Simulation summary

DFT-r2SCAN gives RbK2In3O6 (P-3m1, #164) a magnetic moment of 0.00 μB per atom.
r2SCAN+U predicts that La2WO6 (P212121, #19) has a magnetic moment of 0.00 μB per atom.
r2SCAN+U predicts that majindeite (Mg2Mo3O8) has a magnetic moment of 0.00 μB per atom.
DFT-HSE06 predicts that Cs2Pb2O3 (Cmcm, #63) has a magnetic moment of 0.00 μB per atom.
DFT-r2SCAN gives Y2HfN3 (C2/m) a magnetic moment of 0.00 μB per atom.
DFT-r2SCAN predicts that SrMg2Al2N4 (P4/m, #83) has a magnetic moment of 0.00 μB per atom.
r2SCAN+rVV10 gives RhTi3Te5 (P63mc) a magnetic moment of 0.00 μB per atom.
DFT-r2SCAN gives V4Rh16Zn19Ge (Pm) (remark: the magnetic order is undecided) a magnetic moment of 0.00 μB per atom.
DFT-r2SCAN predicts that NdRuSiH (P4/nmm, #129) (remark: 4f moments left out) has a magnetic moment of 0.00 μB per atom.
DFT-r2SCAN gives CuHgPS4 (Pna21, #33) a magnetic moment of 0.00 μB per atom.
r2SCAN+U gives Ti7V8SiO28 (P1) (remark: the magnetic order is undecided) a magnetic moment of 0.00 μB per atom.
DFT-r2SCAN gives TmMg2 (Cmcm, #63) (remark: 4f moments left out; the magnetic order is undecided) a magnetic moment of 0.11 μB per atom.